Computed values

- IrCuAl2, (110)-oriented film, ~8 Å thick, outermost Al replaced by Pt: PBE work function φ 5.1 eV
- bcc In (111) surface, 7.7 Å thick film: PBE work function φ 3.8 eV [lab value: In (tetragonal, I4/mmm): work function 4.12 eV]
- Mn2Au5 (100) surface (C2/m, no. 12), 4.5 Å thick film: LDA work function φ 4.9 eV
- TlPb, (11-20)-oriented film, slab thickness ca. 10 Å, Miller indices {110} in the underlying cubic lattice, In substitution at the outermost Pb positions: PBE work function φ 3.7 eV
- SnGe (P-3m1), (10-10) surface, 11.1 Å film, hydrogen-capped: r2SCAN work function φ 4.3 eV
- Ag2InSn (010) surface (P2_1/m, no. 11), 7.4 Å thick film: PBEsol work function φ 4.3 eV
- TiWC2 (11-20) surface (R-3m, no. 166), 9.1 Å thick film: revPBE work function φ 4.1 eV
- TiPdSi2 (100) surface (Pmn2_1, no. 31), 3.9 Å thick film: PW91 work function φ 4.6 eV
- PtAl2, (110)-oriented film, ~8 Å thick: WC work function φ 4.5 eV
- CuAl2-type FeSn2 (101) surface, 6.1 Å thick film: r2SCAN (remark: not the ground state; doubtful) work function φ 4.2 eV
- ThGe2 (001) surface (Cmcm, no. 63), 9.9 Å thick film: r²SCAN+SOC work function φ 3.6 eV
- CrNbSe4 (Pmn21), sheet, 1 layer: rev-vdW-DF2 work function φ 5.3 eV
- GeBiSbSe4 (R3m, no. 160), 2D form, 2L: rSCAN (remark: doubtful) work function φ 5.9 eV
- PdAuCuSn2 (11-20) surface (P3m1, no. 156), 6.7 Å thick film: r2SCAN work function φ 4.5 eV
- TiSn2SSe5 (Cm, no. 8), 2D form, 1L: PBE+D3(BJ) (remark: doubtful) work function φ 5.6 eV
- ReSSe (P-3m1, no. 164), 2D form, 1L: r²SCAN+rVV10 (remark: doubtful) work function φ 4.4 eV
- NaPb (P4/mmm), (110) surface, 4.8 Å film: PBE+SOC work function φ 2.6 eV
- W3Ge2Si4 (010) surface (C2/m, no. 12), 9.2 Å thick film: r2SCAN work function φ 4.4 eV
- CuAl, (110)-oriented film, ~10 Å thick, outermost Al replaced by Sn: PBE work function φ 4.0 eV
- ZnPb (110) surface (Pm-3m, no. 221), 15.5 Å thick film: WC work function φ 3.8 eV
- TiIrO4 (100) surface (Cmmm, no. 65), 9.6 Å thick film: PBEsol work function φ 5.9 eV
- ZrTiC2 (R-3m), (11-20) surface, 9.6 Å film: PBE work function φ 3.4 eV
- HfSSe, Bi_Hf in a sheet, 8.33% Bi substitution: PBE (remark: doubtful: the k-mesh, or the interpolation on it, may be too coarse) work function φ 6.0 eV
- ThCu2Si2 (100) surface (I4/mmm, no. 139), 6.1 Å thick film: PBEsol work function φ 4.3 eV